Calculated properties

Compound	Symmetry	System	Method	Mean nearest-neighbour distance [angstrom]	Shortest center-to-vertex distance in the In coordination polyhedron [angstrom]	Largest In–ligand distance in the first coordination shell [angstrom]
zinc indium oxide Zn3In2O6	R3m, rhombohedral	+3% biaxial (0001) strain at constant perpendicular cell length	HSE06	2.036	2.026	2.268